compound, symmetry, system, functional, remark, result
NiAs-type ScTe, -, -, hybrid DFT (HSE06), -, N(E) within ~0.4 eV of E_F 0.520 states/eV per atom
Sr4Se3Te, Pmmm, -, DFT (r2SCAN), -, Debye temperature derived from elastic moduli 254.2 K
GaN, -, "Ti_Ga, 1 in 24", hybrid DFT (HSE06), doubtful: it includes the strain energy of another functional's geometry, substitution energy E_sub -0.8 eV
monoclinic FeCoP4, No. 10, "B_P (next to 2 Co, 1 Fe and 1 P), 1 in 16", DFT-PBEsol, -, N(E) within ~0.4 eV of E_F 0.287 states/eV per atom; DOS spin polarization near E_F -1.02 %; total spin moment m_s of the cell 0.727 μB; highest spin moment of any atom 0.207 μB